DFT results

| Crystal | Symmetry | System | Functional | Remark | Result |
|---|---|---|---|---|---|
| TiWPtAl3 | Amm2, orthorhombic | - | r²SCAN | - | maximum first-shell bond length around tungsten 3.002 Å |
| Ti2WMoS2Se6 | Pmm2, orthorhombic | -2% equibiaxial strain in (010) | r²SCAN+D3(BJ) | - | maximum first-shell bond length around tungsten 2.518 Å; strain perpendicular to the (010) plane 0.965 % |
| W2RuNi | Pmm2, orthorhombic | uniaxial [001] strain of +2% | r²SCAN | - | maximum first-shell bond length around tungsten 2.826 Å; mean transverse normal strain -0.585 % |
| Cu6SnWSe4S4 | Imm2, orthorhombic | +0.8% equibiaxial strain in (010) | HSE06 | - | maximum first-shell bond length around tungsten 2.855 Å; strain perpendicular to the (010) plane -0.670 % |
| TaW3Mo4 | Pmmm, orthorhombic | +0.75% equibiaxial strain in (100) | r²SCAN | - | maximum first-shell bond length around tungsten 2.767 Å; strain perpendicular to the (100) plane -0.476 % |
| V4WRu | Cmmm, orthorhombic | -1% equibiaxial strain in (001) | r²SCAN | - | maximum first-shell bond length around tungsten 2.612 Å; strain perpendicular to the (001) plane 0.905 % |
| tungsten(III) fluoride | C2/m, monoclinic | +1.6% equibiaxial strain in (001) | r²SCAN+rVV10 | - | maximum first-shell bond length around tungsten 2.063 Å; strain perpendicular to the (001) plane -0.894 % |
| W2SeS2Te | Cm, monoclinic | uniaxial [001] strain of -1% | r²SCAN+rVV10 | - | maximum first-shell bond length around tungsten 2.714 Å; mean transverse normal strain 0.164 % |
| ordered W0.5Mo0.5Se2 | Cm, monoclinic | under an applied pressure of 2 GPa | HSE06+D3 | - | maximum first-shell bond length around tungsten 2.506 Å; volumetric change -4.748 % |
| tungsten diarsenide | C2/m, monoclinic | uniaxial [010] strain of +1% | r²SCAN | - | maximum first-shell bond length around tungsten 3.382 Å; mean transverse normal strain -0.219 % |
| nickel tungsten oxide | P2/c, monoclinic | -1% equibiaxial strain in (001) | HSE06 | not the ground state | maximum first-shell bond length around tungsten 2.103 Å; strain perpendicular to the (001) plane 0.764 % |
| W4Nb3Mo | Cm, monoclinic | -0.75% equibiaxial strain in (001) | r²SCAN | - | maximum first-shell bond length around tungsten 2.836 Å; strain perpendicular to the (001) plane 0.852 % |
| W3Ta8Mo | Immm | at 8 GPa | r²SCAN | - | maximum first-shell bond length around tungsten 2.809 Å; volumetric change -3.131 % |
| Ta3WCo2 | Fmm2, orthorhombic | - | r²SCAN | - | maximum first-shell bond length around tungsten 3.226 Å |
| tungsten(V) fluoride | C2/c, monoclinic | +1.2% equibiaxial strain in (001) | r²SCAN+rVV10 | - | maximum first-shell bond length around tungsten 1.980 Å; strain perpendicular to the (001) plane -0.178 % |